Computed values

formula	system	method	remark	ε(+1/-1) − E_VBM (monoclinic HfO2) [eV]
V_O–H complex near the m-HfO2(001)/a-SiO2 interface	1.5 Å into the monoclinic HfO2 from interface 1	r²SCAN	one site in one model; the defect moves or rebonds away from this site; includes a wider rearrangement of the stack; the same calculation in HSE06 missed its lab check	3.87